{"formula": "monoclinic Ag₃GaIn₂O₆", "sg": "C2/m", "xc": "PBEsol+D3(BJ)", "remark": "doubtful: it includes the strain energy of another functional's geometry", "excess enthalpy over a mechanical mixture of R3̄m AgInO₂ and R3̄m AgGaO₂ [meV per atom]": 11.02}